With GW (G0W0@LDA), we obtain for rhombohedral KNbO3 (#160) (+2% (10-10) biaxial strain, out-of-plane dimension fixed) a theoretical min. direct gap of 4.895 eV.

With DFT-PBEsol, we obtain for O3-NaNiO2 (R-3m) a net spin moment of 0.25 Bohr magnetons per atom.

Calculations on ordered Mg0.5Cd0.5B2 (#47) with DFT-r2SCAN yield a cell volume per atom of 10.3 Å3/atom.

Calculations on In6BP2Sb5 (R3m) with PET-MAD-S 1.6 (machine-learned potential) (remark: without LO-TO splitting) yield a highest Γ-point phonon frequency of 682 1/cm.

With rVV10, we obtain for C18H8N4O2 (#12) (under 2 GPa pressure) a hole effective mass (harmonic mean over directions) of 1.695 m_e.

Calculations on NbAgGe2 (#129) with PET-MAD-S 1.6 (machine-learned potential) (remark: without LO-TO splitting) yield a highest Γ-point phonon frequency of 232 1/cm.

With r2SCAN+rVV10, we obtain for As3Cl14Br (#87) (remark: doubtful: it includes the strain energy of another functional's geometry) a formation enthalpy of -0.62 eV/atom.

With PET-OMat-S (machine-learned potential), we obtain for SnGe4Si7 (Cm) (-2% biaxial strain in the (010) plane) a ΔE vs. the undeformed cell of 9.276 meV atom⁻¹ and an avg. in-plane stress (+ = tension) of -3.324 GPa.